Within DFT-r2SCAN, BaMgBiF in P4/nmm is found to have a modulus of rigidity (Hill average) of 24.27 GPa, a VRH Young's modulus of 60.57 GPa, a C11 of 86.78 GPa, a C12 of 16.53 GPa and a C13 of 28.77 GPa.
Within PET-OMat-S (machine-learned potential), AgCuTl₂Se₄ in I-42m is found to have a modulus of rigidity (Hill average) of 15.44 GPa, a VRH Young's modulus of 41.42 GPa, a C11 of 56.61 GPa, a C12 of 37.88 GPa, a C13 of 37.73 GPa and a C33 of 53.10 GPa.
HgBeZn₂S₂Se₂ in P2 was studied in MACE-MPA-0 (machine-learned potential), where its modulus of rigidity (Hill average) equals 26.72 GPa, its VRH Young's modulus equals 69.87 GPa, its highest Γ-point phonon frequency of the simulation cell equals 428.1 cm^-1, its energy of mixing ΔE_mix (reference states: HgZn₃S₂Se₂ and HgBe₃S₂Se₂, both in space group Cmm2) equals -2.990 meV per atom, its Poisson's ratio (Hill) equals 0.307 and its longitudinal sound velocity v_l (polycrystalline) equals 4.236 km/s.
Cd₂V₂O₇ in C2/m was studied in DFT-r2SCAN, where its modulus of rigidity (Hill average) equals 29.68 GPa, its VRH Young's modulus equals 80.68 GPa, its Poisson's ratio (Hill) equals 0.359, its longitudinal sound velocity v_l (polycrystalline) equals 5.376 km/s, its polycrystalline transverse sound velocity equals 2.522 km/s and its Debye characteristic temperature from elastic data equals 349.1 K.